additional O atom in a-TaC, in one simulation cell, at the energetically most favorable site, 1.98, 2.12 and 2.25 Å from neighboring Ta atoms by r²SCAN (remark: a most stable site has a host atom moved to another place, and a lower one may have been missed; a learned potential made the glass) -> O net atomic charge (Bader partitioning) -1.33 e, approximate partial volume of O 4.3 Å³, largest displacement of any host atom (here C) 2.70 Å
amorphous SiO2 with 4.1 OH per nm², O atom (in C2H8NOSi; bonded to H and Si; accepting an H bond from O, donating an H bond to O) of the adsorbed product of the step O-SiH(NMe2)2* + H2O → O-SiH(NMe2)(OH)* + HNMe2 (earlier: SiH(NMe2)3 binds at O-H and loses NMe2 as HNMe2), coverage 0.69 per nm² by r2SCAN on r2SCAN+rVV10 geometries (remark: one small patch, and a learned potential made the glass; the surface is metastable, as it has a lower form; the product may have lower forms) -> Bader atomic charge q(O) in the electronic ground state -1.51 e, QTAIM charge of O in the presence of the core hole, including the hole's charge -0.90 e, change in adsorbate Bader electron population from the ground state to the core-hole state (overestimates electron transfer) 0.14
corundum (aluminum oxide), vacancy on the Al sublattice next to a vacancy on the O sublattice (V_Al–V_O), charge -1, atom: O with 3 Al at 1.74 to 1.84 Å, 2.0 Å from the defect by r²SCAN -> ground-state q_Bader(O) -1.64 e, shift in the QTAIM atomic charge of O from its value in the defect-free crystal 0.03 e
HfZrO4 (Pc), F on O's site, polar orthorhombic phase, Hf and Zr in alternate (001) planes, charge +1, on the O site with 2 Hf at 2.04 to 2.13 Å and 1 Zr at 2.17 Å by r²SCAN -> net atomic charge from Bader analysis for one O atom 3.7 Å from the center of the defect -1.33 e, net atomic charge from Bader analysis for one O atom 4.2 Å from the center of the defect -1.33 e, O Bader charge (mean of 2 atoms, 4.3 Å from defect centre) -1.33 e
baddeleyite-type hafnia, substitutional Pd impurity at the Hf site (Pd_Hf), charge 0, atom: O with 3 Hf at 2.06 to 2.11 Å, 2.8 Å from the defect by r²SCAN -> ground-state q_Bader(O) -1.29 e, shift in the QTAIM atomic charge of O from its value in the defect-free crystal 0.06 e
TaN(001)/m-HfO₂(001)/TaN(001) MIM structure, O atom (bonded to 4 Hf at 2.16 to 2.30 Å; 4.6 Å into the monoclinic HfO2(001) from the electrode's outer plane) in a stack by r²SCAN (remark: one small model of the interface; the stack has a lower, rebuilt form) -> net atomic charge of O from Bader analysis of the ground state -1.38 e, change in the atom's electron count on creating its core hole, for bands within about 1 eV of the Fermi level 0.00
monoclinic zirconium dioxide, substitutional Cl impurity at the O site next to a substitutional Ge impurity at the Zr site (Cl_O–Ge_Zr), +1 charge state, on the oxygen site with 3 zirconium neighbors between 2.05 and 2.16 Å by r²SCAN -> net atomic charge from Bader analysis for one O atom 4.0 Å from the center of the defect -1.31 e, net atomic charge from Bader analysis for one O atom 5.0 Å from the center of the defect -1.35 e, net atomic charge from Bader analysis for one O atom 5.2 Å from the center of the defect -1.35 e, net atomic charge from Bader analysis for one O atom 5.4 Å from the center of the defect -1.34 e
IGZO (P2/m), substitutional N impurity at the O site next to a substitutional Sn impurity at the Ga site (N_O–Sn_Ga), row-ordered Ga/Zn, charge state 0, at the O site coordinated by 2 Ga (1.88–2.15 Å) and 2 Zn (1.97 Å) by r²SCAN -> O Bader charge (mean of 2 atoms, 3.5 Å from defect centre) -1.30 e, Zn Bader charge (mean of 2 atoms, 3.6 Å from defect centre) 1.33 e, net atomic charge from Bader analysis for one O atom 3.9 Å from the center of the defect -1.31 e, O Bader charge (mean of 2 atoms, 4.0 Å from defect centre) -1.28 e, net atomic charge from Bader analysis for one In atom 4.6 Å from the center of the defect 1.94 e, O Bader charge (mean of 2 atoms, 4.6 Å from defect centre) -1.28 e
H-terminated Si₀.₅Ge₀.₅(100)-(2×1) (one H per dimer atom), O atom (in O2; bonded to O, and to Ge of the surface) of reacted O3 (split into O (on Si) and O2 (on Ge and Si)), coverage = 0.82/nm2 by r2SCAN on r2SCAN+rVV10 geometries (remark: one random arrangement of the alloy; other products may be lower) -> Bader atomic charge q(O) in the electronic ground state -0.60 e
zinc(II) oxide, substitutional Sn impurity at the Zn site next to a vacancy on the O sublattice (Sn_Zn–V_O), q = +2 by r²SCAN -> O Bader charge (mean of 2 atoms, 3.7 Å from defect centre) -1.26 e, O Bader charge (mean of 2 atoms, 3.9 Å from defect centre) -1.26 e
an extra O atom in amorphous W36Si14N50, in one cell, at the highest saddle of the easiest endless path, with nearby atoms Si 1.64, Si 1.66, N 2.16 Å away by r²SCAN (remark: a learned potential made the glass) -> O net atomic charge (Bader partitioning) -1.63 e, approximate partial volume of O 7.8 Å³, largest displacement of any host atom (here N) 0.45 Å
TiN(001)/a-HfO₂/TiN(001) stack with 5.2 extra O atoms per nm², O atom (bonded to 2 Ti at 1.85 to 2.08 Å and 1 Hf at 2.06 Å; 2.4 Å from the defect's centre; 1.5 Å outside the electrode's outer plane) at interstitial F (2.5 Å into the amorphous HfO2 from the electrode's outer plane) in a stack by r²SCAN (remark: one small model of the interface; the stack has a lower, rebuilt form; includes a wider rearrangement of the stack; atoms move off their sites) -> net atomic charge of O from Bader analysis of the ground state -1.16 e
Si(100)-(2×1), with one OH and one H on each dimer, and every OH on the same side of the row, O atom (in CH4O2S, which has no bond to the surface; bonded to S) of reacted MeSO3H (split into CH4O2S (with no bond to the surface) and O (on Si)), coverage 0.85 per nm² by r2SCAN on r2SCAN+rVV10 geometries (remark: other products may be lower) -> Bader atomic charge q(O) in the electronic ground state -1.30 e, QTAIM charge of O in the presence of the core hole, including the hole's charge -0.74 e, change in adsorbate Bader electron population from the ground state to the core-hole state (overestimates electron transfer) 0.12
O-terminated TiN(111) (1 ML of O on the sites of the next N layer, with H on one third of the O atoms), surface O atom (bonded to 3 Ti; accepting an H bond from N; 0.1 Å below the adsorbate-free surface's top heavy atom) beside intact adsorbed NMe3, coverage = 1.08/nm2 by r2SCAN on r2SCAN+rVV10 geometries (remark: an idealized termination; the hole is probably overscreened in this small cell) -> QTAIM charge of O in the presence of the core hole, including the hole's charge -0.82 e